Calculated properties

According to rev-vdW-DF2, Br substituting for one Ni atom 3.4 Å beneath the (100) surface of ferromagnetic Ni (remark: this method missed its lab check on pure metals) has a substitution energy with Br referenced to HBr(g) − ½ H2(g) and Ni to ferromagnetic bulk Ni of 2.57 eV and a segregation energy E_seg with respect to the same type of site at a depth of 5.2 Å (negative if this site is favoured) of 0.01 eV.
At the r2SCAN+rVV10 on rescaled rev-vdW-DF2 geometries level, the Sb_Ru defect 0.3 Å below the Ru(10-11) surface (remark: the same calculation in rev-vdW-DF2 missed its lab check on pure metals) shows an E_form(Sb_Ru) with respect to SbH3(g) − 3/2 H2(g) and solid Ru of -3.12 eV and a segregation energy E_seg with respect to the same type of site at a depth of 4.4 Å (negative if this site is favoured) of -2.58 eV.
At the RPBE on rescaled rev-vdW-DF2 geometries level, the Rh_Nb defect 2.2 Å below the Nb(110) surface (remark: the same calculation in rev-vdW-DF2 missed its lab check on pure metals) shows a reaction energy ΔE for host + Rh(s) → Rh-substituted host + Nb(s) of -0.86 eV and a segregation energy E_seg with respect to the same type of site at a depth of 4.6 Å (negative if this site is favoured) of 0.46 eV.
At the rev-vdW-DF2 level, the Zr_Mo defect 5.2 Å below the Mo(111) surface (remark: this method missed its lab check on pure metals) shows a reaction energy ΔE for host + Zr(s) → Zr-substituted host + Mo(s) of 0.06 eV.
At the rev-vdW-DF2 level, Zn in place of one Si atom in the top plane of the Si/Ti-terminated TiSi(210) surface (axes b < c < a) (remark: this method missed its lab check on pure metals) shows a reaction energy ΔE for host + Zn(s) → Zn-substituted host + Si(s) of 1.49 eV and a segregation energy E_seg with respect to the same type of site at a depth of 5.0 Å (negative if this site is favoured) of 0.31 eV.
At the r2SCAN+rVV10 on rescaled rev-vdW-DF2 geometries level, Pd-substituted Ti(0001) (one host atom replaced in the top layer) (remark: the same calculation in rev-vdW-DF2 missed its lab check on pure metals; magnetic, but relaxed without spin) shows a reaction energy ΔE for host + Pd(s) → Pd-substituted host + Ti(s) of -1.48 eV and a segregation energy E_seg with respect to the same type of site at a depth of 4.5 Å (negative if this site is favoured) of -0.58 eV.
At the BEEF-vdW on rescaled rev-vdW-DF2 geometries level, the Rh_Si defect 4.4 Å beneath the Co/Si-terminated (100) surface of CoSi (remark: the same calculation in rev-vdW-DF2 missed its lab check on pure metals; the clean slab may be magnetic) shows a reaction energy ΔE for host + Rh(s) → Rh-substituted host + Si(s) of 2.19 eV.
At the rev-vdW-DF2 level, Rh in place of one Si atom in the top plane of the Si-terminated NbSi2(10-12) surface (Rh relaxes off the site) (remark: this method missed its lab check on pure metals; metastable, as the impurity lies lower away from the site) shows a reaction energy ΔE for host + Rh(s) → Rh-substituted host + Si(s) of 1.13 eV and a segregation energy E_seg with respect to the same type of site at a depth of 4.1 Å (negative if this site is favoured) of -0.24 eV.
According to rev-vdW-DF2, Sc substituting for one Al atom in the outermost atomic layer of Al-terminated RuAl(100) (remark: this method missed its lab check on pure metals) has a reaction energy ΔE for host + Sc(s) → Sc-substituted host + Al(s) of -0.51 eV and a segregation energy E_seg with respect to the same type of site at a depth of 5.8 Å (negative if this site is favoured) of -0.71 eV.
According to r2SCAN meta-GGA, an Ga atom occupying an Ta site in amorphous TaC (mean of the per-site values) (remark: not checked against measurements; a learned potential made the glass) has an E_sub with μ_Ga and μ_Ta set to the bulk elements of 2.89 eV.
At the rev-vdW-DF2 level, Si-terminated C49-TiSi2(021) with Zn in place of one Si atom 5.1 Å below the surface (a < c < b axis convention) (remark: this method missed its lab check on pure metals; the real surface would probably be partly covered by its own adatoms) shows a reaction energy ΔE for host + Zn(s) → Zn-substituted host + Si(s) of 0.53 eV.
At the rev-vdW-DF2 level, Ru in place of one Si atom 5.1 Å below the Si/Ti-terminated Ti5Si3(0001) surface (remark: this method missed its lab check on pure metals; run without spin, though it may be magnetic) shows a reaction energy ΔE for host + Ru(s) → Ru-substituted host + Si(s) of 1.67 eV.
According to rev-vdW-DF2, substitutional I replacing one Si atom at a depth of 0.6 Å beneath the Si-terminated hexagonal MoSi2(10-11) surface (I does not stay on-site when relaxed) (remark: this method missed its lab check on pure metals) has a formation energy of substitutional I on the Si site relative to HI(g) − 1/2 H2(g) and Si(s) of -0.70 eV and a segregation energy E_seg with respect to the same type of site at a depth of 4.5 Å (negative if this site is favoured) of -4.93 eV.
According to PBEsol on r2SCAN geometries, an Zr atom occupying an W site in amorphous Ni55W45 (mean of the per-site values) (remark: not checked against measurements; a learned potential made the glass; only 1 site gave a value) has an E_sub with μ_Zr and μ_W set to the bulk elements of -0.69 eV.
According to PBEsol on r2SCAN geometries, In on Ti's site in amorphous Ti42Si8N50 (mean over sites) (remark: not checked against measurements; a learned potential made the glass) has an E_sub with μ_In and μ_Ti set to the bulk elements of 3.86 eV.
At the RPBE on r2SCAN geometries level, an Hf atom occupying an Nb site in amorphous NbN (mean of the per-site values) (remark: not checked against measurements; a learned potential made the glass) shows an E_sub with μ_Hf and μ_Nb set to the bulk elements of -0.96 eV.